Compound	System	Theory	Remark	Average adsorption energy per N atom relative to NH3(g) − 3/2 H2(g), negative if exothermic [eV]
vicinal Rh(211) surface covered by a layer of atomic N	9.9 N atoms/nm²	RPBE on rescaled rev-vdW-DF2 geometries	the same calculation in rev-vdW-DF2 missed its lab check on pure metals; metastable, as a structure with two adatoms bonded lies lower	1.24